DFT results

Calculations on a (010) slab of AuPd5 [No. 12] (12.4 Å thick) with optB88-vdW (remark: doubtful) yield a N(E) within ~0.2 eV of EF of 2.026 states/eV per atom.
Calculations on the (100) surface of IrB [P4/nmm] (4.3 Å film) with r2SCAN+SOC (remark: doubtful) yield a N(E) within ~0.2 eV of EF of 0.519 states/eV per atom.
Calculations on a (110) slab of InCuPtMg [No. 216] (4.5 Å thick) with DFT-LDA yield a N(E) within ~0.2 eV of EF of 0.497 states/eV per atom.
With v2-sregTM, we obtain for a (10-10) slab of Pd6Ca2Sb3 [No. 189] (6.6 Å thick) a N(E) within ~0.2 eV of EF of 0.701 states/eV per atom.